First-principles data

Q: What does r2SCAN give for MgTiPt4Ga2 (Amm2)?
A: The electronic DOS in a window of about ±0.2 eV centered on the Fermi energy is 0.432 states/eV per atom.

Task: estimate the PBEsol result for rhombohedral NbVRu₃Sn₂ (R3m).
Answer: electronic DOS in a window of about ±0.2 eV centered on the Fermi energy 0.130 states/eV per atom

Q: What does HSE06+D3(BJ) give for trigonal Ge₃TeSSe₄ (P3m1) (keeping the Pt₃TeSSe₄ lattice)?
A: The electronic DOS in a window of about ±0.2 eV centered on the Fermi energy is 0.207 states/eV per atom.

Q: What does HISS give for cubic VRu₇ (Fm3̄m) (remark: doubtful)?
A: The electronic DOS in a window of about ±0.2 eV centered on the Fermi energy is 0.642 states/eV per atom.

Task: estimate the PBEsol+SOC result for tetragonal U₂Fe₂Sn (P4/mbm).
Answer: electronic DOS in a window of about ±0.2 eV centered on the Fermi energy 1.310 states/eV per atom

Q: What does r2SCAN give for cubic La₃PbB (Pm3̄m)?
A: The electronic DOS in a window of about ±0.2 eV centered on the Fermi energy is 0.508 states/eV per atom.

Q: What does HSE03 give for Ni5GaP (P4/mmm) (-1% biaxial strain in the (100) plane)?
A: The electronic DOS in a window of about ±0.2 eV centered on the Fermi energy is 0.107 states/eV per atom, the ΔE vs. the undeformed cell is 2.158 meV atom⁻¹ and the avg. in-plane stress (+ = tension) is -3.115 GPa.

Task: estimate the r2SCAN result for orthorhombic Ni₃Cd (Pmm2) (keeping the Ni₃Ag lattice).
Answer: electronic DOS in a window of about ±0.2 eV centered on the Fermi energy 1.026 states/eV per atom, avg. Fermi velocity vF 2.662 10⁵ m/s, spin polarization P close to the Fermi level -61.46 % and highest spin magnetic moment among all atomic sites 0.681 Bohr magnetons

Task: estimate the PBEsol+SOC result for IrNi7 (Fm-3m).
Answer: electronic DOS in a window of about ±0.2 eV centered on the Fermi energy 1.777 states/eV per atom, highest spin magnetic moment among all atomic sites 0.770 Bohr magnetons and largest orbital moment magnitude on any atom 0.066 Bohr magnetons

Q: What does r2SCAN give for cubic CuZr (Pm3̄m)?
A: The electronic DOS in a window of about ±0.2 eV centered on the Fermi energy is 1.388 states/eV per atom and the avg. Fermi velocity vF is 2.926 10⁵ m/s.

Task: estimate the WC result for monoclinic BaCaMn₄As₄ (Pm) (+2% (001) biaxial strain).
Answer: electronic DOS in a window of about ±0.2 eV centered on the Fermi energy 0.703 states/eV per atom, spin polarization P close to the Fermi level 1.69 % and highest spin magnetic moment among all atomic sites 3.196 Bohr magnetons

Task: estimate the r2SCAN result for RbRuS2 (C2/c) (at 4.5 GPa) (remark: doubtful: the average over energy may be far from the value at the Fermi level itself, and can even change the other way).
Answer: electronic DOS in a window of about ±0.2 eV centered on the Fermi energy 0.556 states/eV per atom